r2SCAN+rVV10 predicts that Zn3Cu2Br8 in #81 has a bulk modulus of 18 GPa.
GGA-PBEsol predicts that Al in P4132 has a bulk modulus of 75 GPa. Experiment gives Al (Fm-3m) a bulk modulus of 72.2 GPa (300 K).
r2SCAN+U gives Ni9ZnO10 in #2 a bulk modulus of 211 GPa.
r²SCAN gives Ag3SiO4 in #15 a bulk modulus of 97 GPa.
r²SCAN gives Cu3La4Si3HI in #156 a bulk modulus of 68 GPa.
r²SCAN predicts that TiGaO3F in #84 has a bulk modulus of 171 GPa.
r²SCAN gives Hf3Ta2C5 in Immm a bulk modulus of 284 GPa.
r2SCAN+rVV10 predicts that PrC12Br2 in Imma has a bulk modulus of 84 GPa.
r2SCAN+rVV10 predicts that Ba4InC6H4 in #164 has a bulk modulus of 61 GPa.
r²SCAN gives AuMo2N in #166 a bulk modulus of 249 GPa.
r²SCAN predicts that Tm3Pt2Ga9 in Immm has a bulk modulus of 102 GPa.
r²SCAN gives InCo2CuS4 in #121 a bulk modulus of 75 GPa.
r²SCAN predicts that RbGaPo2 in I4/mcm has a bulk modulus of 17 GPa.
r²SCAN gives OsCa15O16 in #63 a bulk modulus of 124 GPa.
r²SCAN gives Bi2MgSe4 in P4122 a bulk modulus of 44 GPa.
r2SCAN+U gives SrLaCrO4 in I4mm a bulk modulus of 156 GPa.